Simulation summary

formula, symmetry, functional, calculated band gap [eV]
BaSbTe₃, "P2₁/m, no. 11", r²SCAN, 0.0
Zr₂P₄O₁₁F₆, "C2/m, no. 12", HSE, 6.2
MgTiO₂, "P6₃/mmc, no. 194", HSE, 1.8
Pa₂ZnC₂, "I4/mmm, no. 139", r²SCAN, 0.0